Simulation summary

| crystal | system | method | remark | result |
|---|---|---|---|---|
| single interstitial Li atom in a-SrTiO3 | total charge +1, E_F halfway between the band edges, sample mean over cells with the metal at each cell's lowest-energy site | r2SCAN+rVV10 on r2SCAN geometries | not checked against measurements; a learned potential made the glass | solution energy with respect to elemental bulk Li -2.59 eV; solution energy (atomic Li reference) -4.21 eV |
| amorphous InGaZnO4 of low density (5.24 g/cm³) | O atom (bonded to 2 In, 1 Ga and 1 Zn; 2.76 Å from the defect) at an O vacancy (charge +2; the missing O was bonded to 1 In, 1 Ga and 2 Zn; nearest metals In at 2.3 Å, Zn at 2.4 Å, Zn at 2.5 Å, Ga at 2.8 Å and Zn at 3.4 Å) | HSE06 on r2SCAN geometries | such values missed their lab check; a learned potential made the glass | electric quadrupole coupling constant C_Q of the O-17 nucleus -2.96 MHz |
| the reaction OCH(O)NCHO* → OCHNCHO* + O* on Cu(111) | - | r2SCAN+rVV10//rev-vdW-DF2 | not checked against measurements | reaction energy for separately adsorbed reactants and products -0.49 eV |
| 5-layer stack of WSe2 in AbA BcB CaC BcB AbA stacking | anion positions in capital letters, lowest atomic plane first | HSE06 on r2SCAN+rVV10 geometries | not checked against measurements | atom-averaged electrostatic potential of layer 2 minus that of layer 1 (counting from the bottom) -37.1 mV; atom-averaged electrostatic potential of layer 3 minus that of layer 2 (counting from the bottom) -44.6 mV; atom-averaged electrostatic potential of layer 4 minus that of layer 3 (counting from the bottom) 44.5 mV; atom-averaged electrostatic potential of layer 5 minus that of layer 4 (counting from the bottom) 37.1 mV |
| amorphous Si3N4 surface with 4.3 NH2 nm⁻² and 4.3 NH nm⁻² | reaction Ru(dmbd)(CO)3 → RuC9H10O3(NH2)* (in which the surface's Si-N bond parts, with what it took from the surface in brackets; Ru(dmbd)(CO)3 = tricarbonyl(2,3-dimethylbutadiene)ruthenium), 1.16 nm² periodic slab, gas held at 10 Pa | transition-state theory on rev-vdW-DF2//r2SCAN+rVV10 | this method missed its lab check on sticking probabilities; its edge-sharing tetrahedra may be unusually reactive; one patch of a glass that a learned potential made; the product can fall back, so it assumes a further step that takes 1 s; the slab has a lower form; with estimated vibrations | log₁₀ of the net reaction rate per surface site (s⁻¹) at 150 °C, side reactions ignored -16.1; log₁₀ of the net reaction rate per surface site (s⁻¹) at 250 °C, side reactions ignored -13.7; log₁₀ of the net reaction rate per surface site (s⁻¹) at 350 °C, side reactions ignored -13.0; log₁₀ of the net reaction rate per surface site (s⁻¹) at 450 °C, side reactions ignored -13.4 |
| Ir(111) with one fcc-bound O atom per four top-layer Ir atoms (2×2 periodicity) | surface O atom (bonded to H and 2 Ir; 0.4 Å above the adsorbate-free surface's top heavy atom) beside the adsorbed product of the step Ru(EtCp)2 → C14H17Ru* + H* (Ru(EtCp)2 dissociates at a C-H bond of an ethyl's CH3), surface coverage 0.98 nm⁻² | r2SCAN on r2SCAN+rVV10 geometries | the product may have lower forms | Q_Bader of O (ground state) -1.06 e; final-state Bader charge of O, including the core-hole charge -0.78 e |
| dissociation of adsorbed CCCC into 2 adsorbed C2 on Ru(10-15) | - | r2SCAN+rVV10//rev-vdW-DF2 | the same calculation in rev-vdW-DF2 missed its lab check | activation energy from the adsorbed reactant 0.50 eV |
| hydroxylated m-ZrO2(-111) surface (4.5 bridging OH/nm²) | HfCl4 adsorbed on a full inhibitor layer of ethanol (bound by EtOH + OH* → C2H5O* + H2O; 4.5 per nm²), lateral cell area: 1.33 nm² | transition-state theory on ωB97M-V//r2SCAN+rVV10 | not checked against measurements; with estimated vibrations | 150 °C rate constant for desorption as the intact molecule, as log10(k/s⁻¹) 11.6; 250 °C rate constant for desorption as the intact molecule, as log10(k/s⁻¹) 12.5 |
| bare amorphous Al2O3 | reaction Al(acac)2* + Hacac(g) → Al(acac)3* + H* (on O) at a top Al atom (originally bonded to 3 O), 1.11 nm² cell | r2SCAN+rVV10 | not checked against measurements; a state may be metastable; crowded by its periodic images; one patch of a glass that a learned potential made | ligand-uptake reaction energy -1.17 eV |
| interstitial O in non-crystalline In-Ga oxide of metal ratio In:Ga = 1:5 | at a site where it rests at charge 0 as a peroxide ion, with O bonded to Ga at 1.94 Å, Ga at 1.95 Å, and O bonded to Ga at 1.94 Å | HISS | a learned potential made the glass; not checked against measurements, and a related check on crystals missed; one site in one model; includes a lasting rearrangement of the glass | transition level ε(0/2-) measured down from the CBM 1.60 eV; transition level ε(0/2-) measured from the VBM 2.18 eV |
| bare Mo(110) surface | N atom (in C6H16NSi; bonded to 2 C and Si) of reacted SiH3(NiPr2) (split into C6H16NSi (on Mo) and H (on Mo)), surface coverage 0.89 nm⁻² | PBEsol ΔSCF on r2SCAN+rVV10 geometries | not checked against measurements; other products may be lower | shift in N 1s binding energy from that of N bonded to 2 C and Si in SiH3(NiPr2) vapor, after adding the surface's pre-adsorption work function -0.95 eV |
| OH-terminated α-cristobalite SiO2(101) bearing 4.9 single Si–OH groups per square nanometer | O atom (in C7H12NOZr; bonded to H and Zr; accepting an H bond from O, donating an H bond to O) of the adsorbed product of the step O-Zr(C5H5)(NMe2)2* + H2O → O-Zr(C5H5)(NMe2)(OH)* + HNMe2 (earlier: ZrCp(NMe2)3 binds at O-H and loses NMe2 as HNMe2), surface coverage 0.61 nm⁻² | PBEsol ΔSCF on r2SCAN+rVV10 geometries | not checked against measurements; the product may have lower forms | O 1s chemical shift referenced to the oxygen atom bonded to 2 H in the free H2O molecule -2.74 eV |
| wurtzite AlN with Zn on 12.5% of the cation sites and W on 4.17% of the cation sites | stress-free, one quasi-random Al40Zn6W2N48 cell, single domain | r2SCAN+rVV10 | not checked against measurements | elastic tensor component C11 363 GPa; elastic tensor component C12 137 GPa; elastic tensor component C13 110 GPa; elastic tensor component C33 324 GPa; elastic tensor component C44 104 GPa |
| solid Mo(C11H19N2)3(NMe2) (C11H19N2 has SMILES CC(C)(C)c1cc(C(C)(C)C)[n-]n1) | molecular crystal, space group P-1, 2 formula units per primitive cell, an ordered model of a disordered crystal | rev-vdW-DF2 | - | average Mo–N bond length 2.160 angstrom; closest approach of carbon and hydrogen atoms in different molecules 2.65 angstrom; smallest intermolecular H–H separation 2.15 angstrom; smallest intermolecular C–C separation 3.31 angstrom |
| H adatom layer on the (211) face of rhodium | simulation cell of 1.07 nm² in the surface plane | optB88-vdW//rev-vdW-DF2 | - | adsorbate formation energy averaged over the layer, 0.9 nm⁻², with the chemical potential set by H2(g) -0.52 eV; adsorbate formation energy averaged over the layer, 5.6 nm⁻², with the chemical potential set by H2(g) -0.52 eV; adsorbate formation energy averaged over the layer, 9.4 nm⁻², with the chemical potential set by H2(g) -0.46 eV; adsorbate formation energy averaged over the layer, 11.2 nm⁻², with the chemical potential set by H2(g) -0.44 eV; adsorbate formation energy averaged over the layer, 13.1 nm⁻², with the chemical potential set by H2(g) -0.43 eV; adsorbate formation energy averaged over the layer, 16.9 nm⁻², with the chemical potential set by H2(g) -0.42 eV |
| the gas-phase dissociative ionization e⁻ + SiH2(OSiH3) → SiH(OSiH3)⁺ + H + 2 e⁻ | - | ωB97M-V//ωB97X-D3(BJ) | not checked against measurements | thermodynamic energy threshold E_thr at 0 K 10.67 eV |
| BO* + * → B* + O* on W(110), with * a surface site | - | harmonic transition-state theory on r2SCAN+rVV10//rev-vdW-DF2 | the same calculation in rev-vdW-DF2 missed its lab check on barriers | log10 k_fwd (s⁻¹) at 200 °C 2.3; log10 k_fwd (s⁻¹) at 300 °C 4.1; log10 k_fwd (s⁻¹) at 400 °C 5.4; log10(k_rev/s⁻¹) at 300 °C, per site at unit coverages -0.8 |
| fragmentation of a free In(OAc) molecule into In⁺ + OAc⁻ by inelastic electron scattering | - | r2SCAN-D4//ωB97X-D3(BJ) | not checked against measurements | thermodynamic energy threshold E_thr at 0 K 7.14 eV |
| the aqueous cleavage of the Ga-As bond of Ga(OH)2(H2O)-AsH2 (a cluster model of GaAs) by HF2⁻ | 3 further explicit waters, etchant at 1 mol/L, a path on which the metal first binds the new group | ωB97M-V/SMD//B3LYP-D4 | this method missed its lab check; includes the metal's uptake of water; the metal may hold too few waters | electronic energy change on forming the reactant complex from the isolated reactants -79.9 kJ mol⁻¹; electronic energy of the Ga–F bond-forming first transition state with respect to the separated reactants -43.3 kJ mol⁻¹; electronic energy of the first intermediate (bond intact, new non-water ligand on the metal) relative to the separated reactants -97.7 kJ mol⁻¹; ΔE_elec of the H-transfer transition state TS2 vs. separated reactants -16.5 kJ mol⁻¹; E_el(INT2) − E_el(separated reactants) with the bond intact and a new non-H2O ligand on the metal -41.6 kJ mol⁻¹; ΔE_elec of the product complex vs. separated reactants -90.0 kJ mol⁻¹ |
| magnesium oxide | Cl substitutional on O (Cl_O), charge +1, atom: Mg with 5 O at 1.94 to 2.12 Å and 1 Cl at 2.32 Å, 2.3 Å from the defect | PBEsol ΔSCF on r2SCAN geometries | such values missed their lab check, which had only other elements; the frozen core may make Mg's shifts 10 to 20% too large | Mg 2p XPS chemical shift relative to the defect-free host 0.64 eV |
| C substituting for O in a stack of amorphous Al2O3 sandwiched between W(110) electrodes, with 6.2 nm⁻² of excess O | N = 8.8×10¹³ cm⁻², 1.2 Å from the electrode's outermost plane at interface 1, site with 1 Al and 3 W bonds | r²SCAN | one site in one model; unstable Bader basins | defect-induced gain in Bader electrons of the electrode -0.32; net atomic charge of C from Bader analysis -1.79 e |
| amorphous mixed oxide of indium, gallium and zinc in the atomic proportions 1:3:6 | Zn atom (neighbours O at 1.91, 1.94 and 2.08 Å; nearest metal Zn at 3.00 Å; 1.86 Å from the defect) at an O vacancy (charge +1; the missing O was bonded to 1 In, 1 Ga and 2 Zn; nearest metals Zn at 1.8 Å, Zn at 1.9 Å, Ga at 2.3 Å, In at 2.5 Å and Zn at 2.8 Å) | LAK on r2SCAN geometries | not checked against measurements; a learned potential made the glass; the isotropic part lacks core polarization; this form is never the stable one in HSE06 | isotropic value of the ⁶⁷Zn hyperfine A tensor 235 MHz; principal value of A(⁶⁷Zn) with the smallest magnitude 225 MHz; ⁶⁷Zn hyperfine coupling A_yy (intermediate-magnitude principal value) 227 MHz; ⁶⁷Zn hyperfine principal value (largest in magnitude) 254 MHz |
| BaTiO3 (perovskite, 8 f.u.) with 1 Y-for-Ti and 1 Nb-for-Ti substitutions | lowest-energy configuration found, relaxed at zero stress, space group Cm, pseudocubic axes a ≤ b ≤ c, single domain, clamped, 0 K | PBEsol | the same calculation in r2SCAN+rVV10 missed its lab check; the cell is polar, so this may be a frozen ferroelectric's response | mean static dielectric constant ε_0 41.7; ε_a(0) 48.4; b-axis static dielectric constant 48.4; static permittivity parallel to the c axis 28.1 |
| gaseous BMe | name: methylboron | binary-encounter-Bethe (BEB) theory on Hartree-Fock orbitals with an ωB97M-V threshold | not checked against measurements | electron-impact total ionization cross section (TICS) at 10 eV 0.242 Å²; electron-impact total ionization cross section (TICS) at 12 eV 0.662 Å²; electron-impact total ionization cross section (TICS) at 15 eV 1.18 Å²; electron-impact total ionization cross section (TICS) at 20 eV 2.32 Å²; electron-impact total ionization cross section (TICS) at 30 eV 3.92 Å²; electron-impact total ionization cross section (TICS) at 50 eV 5.10 Å² |